Simulation summary

Crystal	Space group	Case	Functional	Result
SnGe	Imm2	biaxially strained by -0.5% in the (001) plane	DFT-PBE	maximum distance from Sn to its first-shell neighbors 2.861 Å; perpendicular strain ε_⊥ along the (001) normal 0.428 %
SnGeSi	Cm	+0.8% biaxial strain in the (100) plane	DFT-PBE	maximum distance from Sn to its first-shell neighbors 2.787 Å; perpendicular strain ε_⊥ along the (100) normal -0.534 %
Si4GeC2Sn	Pm	biaxially strained by +4.5% in the (100) plane	DFT-PBEsol	maximum distance from Sn to its first-shell neighbors 2.230 Å
Sn2AsBr	Amm2	external pressure of 0.5 GPa	rVV10	maximum distance from Sn to its first-shell neighbors 3.169 Å; volumetric change -1.684 %
SnPtS4	P2/m	external pressure of 1 GPa	PBE+D3(BJ)	maximum distance from Sn to its first-shell neighbors 2.576 Å; volumetric change -2.872 %
SnSi2O6	C222	-	DFT-PBEsol	maximum distance from Sn to its first-shell neighbors 1.928 Å
SnSb	Pmna	-2% biaxial strain in the (001) plane	DFT-PBEsol	maximum distance from Sn to its first-shell neighbors 3.198 Å; perpendicular strain ε_⊥ along the (001) normal 2.149 %
Sn2SSe	Amm2	-	rVV10	maximum distance from Sn to its first-shell neighbors 3.020 Å
SnBi2Se2S	Imm2	+1% uniaxial strain parallel to [010]	DFT-PBE	maximum distance from Sn to its first-shell neighbors 3.110 Å; mean lateral strain ε_lat -0.170 %
SnGeSeTe	Pmn2_1	-1% uniaxial strain parallel to [001]	rev-vdW-DF2	maximum distance from Sn to its first-shell neighbors 2.866 Å; mean lateral strain ε_lat 0.348 %
PdNiSn2	Pmc2_1	+3% uniaxial strain parallel to [010]	DFT-PBEsol	maximum distance from Sn to its first-shell neighbors 2.907 Å; mean lateral strain ε_lat -0.958 %
SnSi11	C222	biaxially strained by +1.6% in the (001) plane	DFT (r2SCAN)	maximum distance from Sn to its first-shell neighbors 2.818 Å; perpendicular strain ε_⊥ along the (001) normal -1.107 %
Au3PdCu4Sn4	Amm2	-0.75% uniaxial strain parallel to [100]	DFT-PBEsol	maximum distance from Sn to its first-shell neighbors 2.903 Å; mean lateral strain ε_lat 0.214 %
Ca2SnTeO6	C2/m	biaxially strained by +0.5% in the (001) plane	DFT-PBE	maximum distance from Sn to its first-shell neighbors 2.135 Å; perpendicular strain ε_⊥ along the (001) normal -0.446 %
Ga8SnGeO16	P-1	biaxially strained by -1% in the (010) plane	DFT (r2SCAN)	maximum distance from Sn to its first-shell neighbors 2.077 Å; perpendicular strain ε_⊥ along the (010) normal 1.167 %
Na4SnO3	Cc	biaxially strained by -2.4% in the (100) plane	DFT (r2SCAN)	maximum distance from Sn to its first-shell neighbors 2.035 Å; perpendicular strain ε_⊥ along the (100) normal 1.499 %
MgSn2CdS4	Cmmm	external pressure of 8 GPa	DFT (r2SCAN)	maximum distance from Sn to its first-shell neighbors 2.705 Å; volumetric change -9.463 %
La2IrSn4	Amm2	biaxially strained by +2% in the (010) plane	DFT-PBEsol	maximum distance from Sn to its first-shell neighbors 3.330 Å; perpendicular strain ε_⊥ along the (010) normal -1.681 %
Cu6AlSn	Pmm2	+1.5% uniaxial strain along [001]	DFT-PBEsol	maximum distance from Sn to its first-shell neighbors 2.715 Å; mean lateral strain ε_lat -0.471 %
Sn3Ge3Se3TeS2	Amm2	external pressure of 1 GPa	DFT-PBEsol	maximum distance from Sn to its first-shell neighbors 3.113 Å; volumetric change -1.991 %
In6Sn	C2/m	biaxially strained by +1.5% in the (001) plane	DFT-PBEsol	maximum distance from Sn to its first-shell neighbors 3.442 Å
HfSnS2Se2	P2/m	+3% biaxial strain in the (100) plane	PBE+D3(BJ)	maximum distance from Sn to its first-shell neighbors 2.761 Å; perpendicular strain ε_⊥ along the (100) normal -2.358 %
CdSnSi2O7	C2	biaxially strained by -1.5% in the (001) plane	DFT-PBE	maximum distance from Sn to its first-shell neighbors 2.104 Å; perpendicular strain ε_⊥ along the (001) normal 1.571 %
Au10SnBi	C2	+1.6% uniaxial strain parallel to [100]	DFT-PBE	maximum distance from Sn to its first-shell neighbors 3.065 Å; mean lateral strain ε_lat -0.699 %